Simulation summary

DFT (r2SCAN) gives B substituting for Si at the (101) twin boundary in MnP-type NiSi (1.98 solute atoms per nm²) (remark: a lower structure may exist) a shortest boron-nickel distance of 2.07 Å, a shortest boron-silicon distance of 2.54 Å, a Bader charge of the B solute of -0.19 e and an additional expansion perpendicular to the boundary plane vs. the clean boundary of -0.10 Å.